{"formula": "a-InGaO (In:Ga = 1:2)", "case": "O atom (bonded to 1 In and 2 Ga; 2.54 Å from the defect) at an O vacancy holding two H (charge +2; as one H on metal and a hydroxyl; the missing O was bonded to 1 In and 2 Ga; nearest metals Ga at 1.8 Å, In at 2.1 Å, Ga at 2.2 Å, In at 3.3 Å and Ga at 3.6 Å)", "xc": "r²SCAN", "remark": "not checked against measurements; a learned potential made the glass; the structure isn't a minimum in HSE06; without the cell's charged background, about 0.2 eV higher per unit of positive charge; with the core hole its sign may differ", "initial-state contribution to the O 1s binding energy shift from the average over O atoms in the defect-free film [eV]": 0.14, "ΔEB(O 1s, initial state) with respect to the same site in the defect-free cell [eV]": 0.35}
{"formula": "atomic hydrogen on the bare GaAs(110) surface", "case": "surface coverage 0.74 /nm²", "xc": "rev-vdW-DF2//r2SCAN+rVV10", "remark": "the same calculation in r2SCAN+rVV10 missed its lab check", "E_ads (negative for stable adsorption) [eV]": -1.73, "adsorption energy using one-half the total energy of free H₂ as the zero [eV]": 0.70}
{"formula": "Rh(111) with an adatom", "case": "reaction Rh* + HCOOH(g) → Rh(HCOO)(g) + 0.5 H2(g) at the added Rh atom (originally bonded to 3 Rh), 1.55 nm² cell", "xc": "RPBE//r2SCAN+rVV10", "remark": "not checked against measurements; its electronic state is in doubt; r2SCAN+rVV10's magnetism here may be an artefact", "energy change of the overall reaction per etched atom [eV]": 2.76}
{"formula": "dissociation of adsorbed SiO into O* and Si* on Mo(110) at a Si precoverage of 16.9 nm⁻²", "case": "periodic surface cell of 1.12 square nanometres", "xc": "r2SCAN+rVV10//rev-vdW-DF2", "remark": "the same calculation in rev-vdW-DF2 missed its lab check on clean surfaces' barriers; the barrier may be too high, as the path starts above the reactants' lowest state", "barrier height from the adsorbed reactant to the transition state [eV]": 0.70, "ETS relative to the gas-phase reactant [eV]": -1.53, "ΔETS relative to the clean surface (gas-phase reference for both) [eV]": 2.15}
{"formula": "cleavage of fluorine from surface-bound SiCl₂F₂, with SiCl₂F and F both staying adsorbed, on tetragonal WSi₂(112) terminated by silicon", "xc": "rev-vdW-DF2", "remark": "not checked against measurements", "reaction energy relative to isolated adsorbed species, without coadsorbate interactions [eV]": -1.20}
{"formula": "α-cristobalite SiO2(101) with 4.9 single silanols per nm²", "case": "O atom (in C6H20HfLaN3O2; bonded to 2 H and La; donating an H bond to O) of the adsorbed product of the step La-O-H* + Hf(NMe2)4 → La-O-Hf(NMe2)3* + HNMe2 (earlier: LaCp3 binds at O-H and loses Cp as CpH, then H2O replaces the grafted group's Cp with OH, releasing CpH (twice)), coverage 0.61 per nm²", "xc": "r2SCAN on r2SCAN+rVV10 geometries", "remark": "the product may have lower forms", "ground-state QTAIM charge of O [e]": -1.31}
{"formula": "(Mg, Si)-codoped w-GaN with Mg on 16.7% and Si on 16.7% of cation sites", "case": "stress-free, Ga₃₂Mg₈Si₈N₄₈ SQS supercell, one configuration", "xc": "r2SCAN+rVV10", "remark": "not checked against measurements", "stiffened longitudinal acoustic velocity along c [km s⁻¹]": 8.45}
{"formula": "amorphous In-Ga-Zn-O (In:Ga:Zn = 4:2:3)", "case": "O atom (bonded to 2 In and 2 Zn; 3.14 Å from the defect) at an O vacancy holding one H (charge +1; as H on metal; the missing O was bonded to 3 In and 1 Zn; nearest metals In at 1.9 Å, Zn at 2.0 Å, In at 2.5 Å, In at 3.1 Å and Zn at 3.5 Å)", "xc": "r²SCAN", "remark": "such values missed their lab check; a learned potential made the glass", "C_Q (e²qQ/h) of ¹⁷O [MHz]": 2.80, "EFG tensor asymmetry": 0.31}
{"formula": "bare (0001) face of beta-Si₃N₄", "case": "N atom (bonded to H and 2 C, and to Si of the surface; donating an H bond to N) of intact adsorbed HNMe2, at a coverage of 0.67/nm²", "xc": "PBEsol ΔSCF on r2SCAN+rVV10 geometries", "remark": "its lab check passed, but had no case like this; the surface is metastable, as it has a lower form", "N 1s XPS peak position on a binding-energy scale zeroed at the adsorbate-free surface's vacuum level and calibrated with one measured line [eV]": 406.34, "binding energy offset of the nitrogen 1s photoemission peak from the substrate's own peak [eV]": 3.52}
{"formula": "non-defect O atom near the interface of a-In₂O₃ with an a-HfO₂ overlayer", "case": "2.6 Å into the amorphous In2O3 from interface 2, total charge +1, reaction: O-H → H on another O, sought towards the channel's middle", "xc": "HSE", "remark": "one path at one site in one model; an end point may not be fully relaxed; may include a change elsewhere in the stack; not checked against measurements", "forward energy barrier [eV]": 0.09}
{"formula": "o-HfO₂:Ce (Pca2₁, 6.25% of cations) with the dopants filling successive neighbouring cation planes stacked along [010]", "case": "0 GPa, relaxed Hf₃₀Ce₂O₆₄ supercell, single domain, 1-axis on the long axis, 3-axis on the polarization vector as defined from cubic fluorite", "xc": "GGA-PBEsol", "remark": "not checked against measurements", "elastic tensor component C11 [GPa]": 378, "elastic tensor component C22 [GPa]": 389, "elastic tensor component C33 [GPa]": 377, "elastic tensor component C23 [GPa]": 132, "elastic tensor component C13 [GPa]": 118, "elastic tensor component C12 [GPa]": 152}
{"formula": "amorphous InGaZnO4 (cooled at 270 K/ps)", "case": "O atom (bonded to 2 In and 2 Zn; 3.53 Å from the defect) at interstitial H (charge -1; as a hydroxyl; nearest metals In at 2.5 Å, In at 2.5 Å, In at 2.8 Å, Zn at 2.8 Å and In at 3.0 Å)", "xc": "LAK on r2SCAN geometries", "remark": "such values missed their lab check; a learned potential made the glass; metals trap two of the electrons, and in HSE06 such forms are almost never as stable as charge +1", "C_Q (e²qQ/h) of ¹⁷O [MHz]": 1.48}
{"formula": "monoclinic HfO₂", "case": "Bi substituting for Hf, most stable configuration of each charge state", "xc": "HSE", "remark": "not checked against measurements", "CTL (+1/-1) referenced to the valence band edge, cell volume changed hydrostatically by -1.5% [eV]": 2.125, "CTL (+1/-1) referenced to the valence band edge, cell volume changed hydrostatically by +1.5% [eV]": 1.944, "CTL (+1/-1) referenced to the valence band edge, -2% in-plane biaxial strain on (001) [eV]": 2.288, "CTL (+1/-1) referenced to the valence band edge, +2% in-plane biaxial strain on (001) [eV]": 1.826, "thermodynamic transition level ε(+1/-1) relative to the valence band maximum, uniaxial stress along [100] giving -1% strain [eV]": 2.091, "thermodynamic transition level ε(+1/-1) relative to the valence band maximum, uniaxial stress along [100] giving +1% strain [eV]": 1.963}
{"formula": "the reaction Si3H8* + Cl* → SiH3SiH2SiH2* + HCl* on Si-terminated hexagonal MoSi2(10-11)", "xc": "rev-vdW-DF2", "remark": "a lower path, on which other bonds change too, may exist", "length of the breaking Si-H bond in the transition state [Å]": 2.01, "TS H···Cl distance (bond formation) [Å]": 1.59, "abs(ν_imag) at the TS, rigid slab [cm-1]": 663, "Bader charge on the adsorbate in the transition state (net) [e]": -0.22, "E_ZPE(TS) − E_ZPE(IS) [eV]": -0.11}
{"formula": "rhombohedral LaAlO3", "sg": "R-3c", "case": "interstitial Ti, with the pure elements as reservoirs", "xc": "HSE", "remark": "a lower state may be missing; the guest may have taken a host atom's site; a hybrid suits this metal reservoir poorly; not checked against measurements", "defect formation energy E^f for a mid-gap Fermi level [eV]": 3.56, "stable charge state q at midgap EF [e]": 4, "E_form at the VBM (q = +4) [eV]": -7.28}
{"formula": "Cu2O(100) with 5.6 bridging OH per nm² (a model of copper's native oxide)", "case": "MoOF4 adsorbed, 1.43 nm² cell", "xc": "transition-state theory on optB88-vdW//r2SCAN+rVV10", "remark": "not checked against measurements; an electron probably moves on adsorption", "kB T² d ln k_des/dT for molecular desorption at 250 °C [eV]": 1.42, "log10 of the molecular desorption rate constant in s⁻¹ at 150 °C": 0.2, "log10 of the molecular desorption rate constant in s⁻¹ at 250 °C": 3.4, "log10 of the molecular desorption rate constant in s⁻¹ at 350 °C": 5.6, "log10 of the molecular desorption rate constant in s⁻¹ at 450 °C": 7.2}